DFT results

Calculations on a Sn substitutional on Sc in ScSCl (Pmmn, orthorhombic) (site fraction 1/8) with vdW-DF-cx yield a computed gap between the highest occupied and lowest unoccupied levels of 0.000 eV.
With HSE12s, we obtain for an Ag substitutional on Na in juangodoyite Na2CuC2O6 (site fraction 1/8) a computed gap between the highest occupied and lowest unoccupied levels of 4.806 eV, a M_tot per cell of 4 μB and a largest local magnetic moment (spin contribution) of 0.813 μB.
With HSE06, we obtain for a neutral P vacancy (next to 2 Al and 2 Ga) in Ga4Al2N3P3 (P2, monoclinic) (24-atom supercell) a computed gap between the highest occupied and lowest unoccupied levels of 0.000 eV.
Calculations on an O substitutional on F (next to 8 F, 1 La, 1 Na and 2 Sr) in NaSrLaF6 (P3, trigonal) (with 16.7% oxygen) with evGW0@r2SCAN yield a computed gap between the highest occupied and lowest unoccupied levels of 5.673 eV.
With HSE06, we obtain for NaLi2CrO4 (I-42m, tetragonal) a computed gap between the highest occupied and lowest unoccupied levels of 2.236 eV and a largest local magnetic moment (spin contribution) of 0.845 μB.
With GFN1-xTB (tight binding), we obtain for a Bi substitutional on Ge (next to 4 Si) in SiGe (P-4m2, tetragonal) (site fraction 1/32) a computed gap between the highest occupied and lowest unoccupied levels of 0.000 eV.
With LDA, we obtain for a neutral Ga vacancy (site 1 of 6) in InGa6AlSb8 (P1) (32-atom cell) a computed gap between the highest occupied and lowest unoccupied levels of 0.000 eV.
With HLE17, we obtain for a neutral S vacancy (site 3 of 3) in W3MoS3Te5 (P1) (24-atom cell) a computed gap between the highest occupied and lowest unoccupied levels of 0.051 eV.
Calculations on CaInVF6 (P312, trigonal) with r²SCAN yield a computed gap between the highest occupied and lowest unoccupied levels of 0.997 eV.
With rev-vdW-DF2, we obtain for an As substitutional on Te (site 2 of 5) in Sb4SeTe5 (R3m, rhombohedral) (with 6.67% arsenic) a computed gap between the highest occupied and lowest unoccupied levels of 0.000 eV.
With PBEsol, we obtain for a Li substitutional on Si in FeSi-type ruthenium monosilicide (P213, cubic) (site fraction 1/16) a computed gap between the highest occupied and lowest unoccupied levels of 0.000 eV.
With HSE06, we obtain for Be substituting for Sn in pyrite-type SnO2 (Pa-3) (1 in 16) a computed gap between the highest occupied and lowest unoccupied levels of 1.737 eV, a M_tot per cell of 2 μB and a largest local magnetic moment (spin contribution) of 0.800 μB.
Calculations on a Si substitutional on Se in stannite-type copper zinc germanium selenide (site fraction 1/16) with HSE06 yield a computed gap between the highest occupied and lowest unoccupied levels of 0.000 eV.
Calculations on a neutral S vacancy in Hg4S2SeTe (I-42m, tetragonal) (32-atom supercell) with PBEsol yield a computed gap between the highest occupied and lowest unoccupied levels of 0.160 eV.
Calculations on a neutral Ga-on-N antisite (next to 1 B) in Ga2BN3 (Imm2) (30-atom cell) with PBEsol yield a computed gap between the highest occupied and lowest unoccupied levels of 0.821 eV.
Calculations on a neutral Te vacancy in Rb2NaLiTe2 (P-4m2, tetragonal) (24-atom supercell) with PBE0-1/3 yield a computed gap between the highest occupied and lowest unoccupied levels of 2.006 eV.
With DD-PBE0, we obtain for a Nb substitutional on Si in SiN2 (Pa-3, cubic) (site fraction 1/16) a computed gap between the highest occupied and lowest unoccupied levels of 2.047 eV, a M_tot per cell of 1 μB and a largest local magnetic moment (spin contribution) of 0.765 μB.
Calculations on neutral antisite Al on the Fe sublattice in TaRuFeAl (F-43m, cubic) (32-atom supercell) with HSE06 yield a computed gap between the highest occupied and lowest unoccupied levels of 0.000 eV.
With DD-RSH-CAM, we obtain for Cl substituting for Se (site 1 of 4) in In3Ga3S2Se4 (P3m1) (1 in 12) a computed gap between the highest occupied and lowest unoccupied levels of 0.000 eV.
Calculations on a P substitutional on Te in alpha-tellurium dioxide (site fraction 1/8) with RS-DDH (remark: doubtful) yield a computed gap between the highest occupied and lowest unoccupied levels of 1.173 eV.
With LDA, we obtain for a neutral H interstitial in CsNa2Bi (R-3m) (32-atom cell) a computed gap between the highest occupied and lowest unoccupied levels of 0.000 eV.
Calculations on a 2D slab of InGaSTe with PBEsol yield a computed gap between the highest occupied and lowest unoccupied levels of 0.026 eV.
Calculations on Sn substituting for Al (next to 3 As and 1 Sb) in Ga2Al3As2Sb3 (R3m) (1 in 12) with PBEsol yield a computed gap between the highest occupied and lowest unoccupied levels of 0.000 eV.
With HSE06, we obtain for Ba3Tm2O5Cl2 (I4/mmm, tetragonal) a computed gap between the highest occupied and lowest unoccupied levels of 5.038 eV and a largest local magnetic moment (spin contribution) of 1.958 μB.